Computed values

orthorhombic Mo₂CuB₂ [Immm, orthorhombic]
functional: DFT-r2SCAN
mass per unit volume: 8.798 g/cm^3
avg. NN distance r_NN: 2.068 Å
unit-cell parameter a: 3.188 Å
lattice parameter b: 4.599 Å
c: 7.133 Å
average Cu-site bond length (4 nearest neighbors): 2.125 Å

cubic HfIrGa [F4̄3m, cubic]
functional: DFT-r2SCAN
remark: doubtful: two programs disagree under PBEsol
mass per unit volume: 12.66 g/cm^3